First-principles data

| Compound | Space group | Functional | Magnetization M [μ_B/atom] |
|---|---|---|---|
| Co4Mn2SbAs | P4/mmm, tetragonal | r2SCAN | 1.50 |